First-principles data

r2SCAN meta-GGA predicts that the Y-Ag-In compound Y2Ag2In3 (C2/m) has a shortest Ag–In bond length of 2.77 Å and a shortest Y–Ag bond length of 3.16 Å. r2SCAN meta-GGA predicts that calcium palladium fluoride (CaPdF6) (R-3m) has a shortest Pd–F bond length of 1.91 Å and a shortest Ca–F bond length of 2.61 Å. r2SCAN+U gives cerium manganese gallium oxide (CeMn2GaO6) (R3) a shortest Mn–O bond length of 1.92 Å, a shortest Ga–O bond length of 1.98 Å and a shortest Ce–O bond length of 2.27 Å. r2SCAN meta-GGA predicts that magnesium palladium silicide (Mg4Pd7Si6) (Im-3m) has a shortest Pd–Si bond length of 2.48 Å and a shortest Mg–Pd bond length of 2.85 Å. r2SCAN meta-GGA gives SrNiCuSi (R3m) a shortest Ni–Si bond length of 2.35 Å, a shortest Cu–Si bond length of 2.40 Å and a shortest Sr–Ni bond length of 2.99 Å. r2SCAN+rVV10 predicts that LiRb2SbCl6 (Fm-3m) has a shortest Li–Cl bond length of 2.51 Å, a shortest Sb–Cl bond length of 2.63 Å and a shortest Rb–Cl bond length of 3.64 Å. r2SCAN meta-GGA gives silver zinc fluoride (AgZnF3) (R-3) a shortest Zn–F bond length of 2.01 Å and a shortest Ag–F bond length of 2.39 Å. r2SCAN meta-GGA gives CaReO4 (Pbcn) a shortest Re–O bond length of 1.81 Å and a shortest Ca–O bond length of 2.34 Å. r2SCAN+rVV10 gives PrH2Br (R-3m) a shortest Pr–H bond length of 2.30 Å and a shortest Pr–Br bond length of 3.03 Å. r2SCAN+U+rVV10 gives cobalt manganese oxide (CoMn5O12) (C2/m) a shortest Co–O bond length of 1.89 Å and a shortest Mn–O bond length of 1.90 Å. r2SCAN+rVV10 gives PaH2P2O6 (P-3m1) a shortest H–P bond length of 1.40 Å, a shortest P–O bond length of 1.53 Å and a shortest Pa–O bond length of 2.26 Å. r2SCAN+U gives CaNiCrO9P2 (Pnma) a shortest P–O bond length of 1.52 Å, a shortest Cr–O bond length of 1.70 Å, a shortest Ni–O bond length of 2.03 Å and a shortest Ca–O bond length of 2.28 Å. r2SCAN meta-GGA predicts that lithium ytterbium nitride (Li4YbN2) (I4_1/amd) has a shortest Li–N bond length of 1.87 Å and a shortest Yb–N bond length of 2.41 Å. r2SCAN meta-GGA predicts that the Ti-Ru-Pd compound Ti4RuPd (P4/mmm) has a shortest Ti–Ru bond length of 2.65 Å and a shortest Ti–Pd bond length of 2.73 Å. r2SCAN meta-GGA gives strontium nickel germanide (Sr2Ni9Ge) (Cmmm) a d_NN(Ni–Ni) of 2.41 Å, a shortest Ni–Ge bond length of 2.43 Å and a shortest Sr–Ni bond length of 2.89 Å. r2SCAN meta-GGA predicts that hafnium cobalt boride (HfCo12B6) (R-3m) has a shortest Co–B bond length of 1.97 Å and a shortest Hf–B bond length of 2.94 Å.